thermal atomic layer deposition of rhodium on Rh(111) from cyclopentadienylbis(ethylene)rhodium(I) with H2 as the co-reactant, doses: 10 Pa for 2 s then 100 Pa for 10 s, with 5 s purges by a mean-field microkinetic model on RPBE//rev-vdW-DF2 (worse than guessing on published processes) (remark: this model missed its lab check; the model has no sink for the precursor's carbon, so any that stays limits growth; no growth of Rh; that may be false, as this functional puts deposition too far uphill) => net Rh deposition per ALD cycle at 100 °C 0.00 atoms/nm², net Rh deposition per ALD cycle at 200 °C 0.00 atoms/nm², net Rh deposition per ALD cycle at 300 °C 0.00 atoms/nm², net Rh deposition per ALD cycle at 400 °C 0.00 atoms/nm²